{"compound": "Pd3NiSe4", "space_group": "P42/m", "system": "Cr substituting for Pd (site 1 of 2), 1 in 12", "method": "HSE03", "net spin magnetization integrated over the cell [Bohr magnetons]": 4, "largest on-site spin moment [Bohr magnetons]": 3.672}
{"compound": "Ca4MgSe5", "space_group": "R-3m", "system": "neutral Ca vacancy (site 1 of 2), 30-atom cell, from the pure elements", "method": "r²SCAN+D3(BJ)", "defect formation enthalpy ΔHf [eV]": 7.50}
{"compound": "SnScSr(100) slab", "space_group": "P4/nmm", "system": "4.8-Å-thick slab", "method": "DFT-r2SCAN", "theoretical E_gap [eV]": 0.00}
{"compound": "Cu2Pt9W", "space_group": "P4/mmm", "method": "HISS", "density of states within about 0.4 eV of the Fermi energy [states/eV per atom]": 0.569}